tetragonal lanthanum vanadate in #88, at 1.5 GPa | SCAN (remark: doubtful: it includes the strain energy of another functional's geometry) | enthalpy relative to the I41/amd structure: -9.240 meV/atom
monoclinic SrCa5S6 in #12 | GGA-PBEsol | static dielectric constant: 12
cubic TiFeNiAl in #216 | EAM (force field) (remark: without LO-TO splitting) | highest zone-center phonon: 260 cm⁻¹
HgAlSe in P-6m2 | TPSS | computed band gap: 0.0 eV
orthorhombic SrPbTi2O6 in #25 | HSE06+BSE | refractive index at 589 nm with excitons: 2.537; vs measured: Pb0.5Sr0.5TiO3 (alloy): refractive index = 2.27 (film, at 532 nm)
Be2Cd2HgTe5 in R3m | r²SCAN | volume: 30 Å³ per atom
tetragonal HfPt2Ni in #123 | GGA-PBEsol | volume: 15 Å³ per atom
rhombohedral Zr2VAl3 in #166, uniaxial strain ∥ [0001]: +1.2% | PET-OMat-S (machine-learned potential) (remark: without LO-TO splitting) | highest zone-center phonon: 443 cm⁻¹
orthorhombic Y2Ru2Zn in #71, +1.2% [010]/[100] shear strain | HSE | computed band gap: 0.0 eV
tetragonal WMoPt4 in #123, uniaxial strain ∥ [001]: +0.8% | HSE (remark: without LO-TO splitting) | highest zone-center phonon: 242 cm⁻¹
monoclinic sodium metaborate in #15 | HSE06+D3 (remark: without LO-TO splitting) | highest zone-center phonon: 1288 cm⁻¹
tetragonal TaNbAgNi in #99 | PET-OMat-S (machine-learned potential) (remark: without LO-TO splitting) | highest zone-center phonon: 206 cm⁻¹
trigonal RbGaGeBr6 in #149 | DD-RSH-CAM | computed band gap: 4.1 eV
Co4Ir2Ni3 in C2/m | GGA-PBEsol | computed band gap: 0.0 eV
rhombohedral Zn5S4Te in #160 | r²SCAN | formation energy: -0.9 eV per atom
tetragonal ScIr3Al2 in #123 | GGA-PBEsol | elastic constant C33: 275.2 GPa | elastic constant C44: 119.0 GPa | Drude plasma energy (mean over directions): 3.566 eV | Drude plasma energy (in the basal plane): 3.870 eV | Drude plasma energy (along c): 2.860 eV | resistivity times mean free path, ρλ (mean over directions): 25.67 10⁻¹⁶ Ω m²